DFT results

crystal & space group & method & result \\
\hline
YZr2Au & P4mm & SCAN & DOS near E_F (about ±0.2 eV) 0.966 states/eV per atom; mean carrier speed at the Fermi energy 2.453 10⁵ m/s \\
HfTiSe2Te2 & Pm & HSE06+D3(BJ) & DOS near E_F (about ±0.2 eV) 0.191 states/eV per atom \\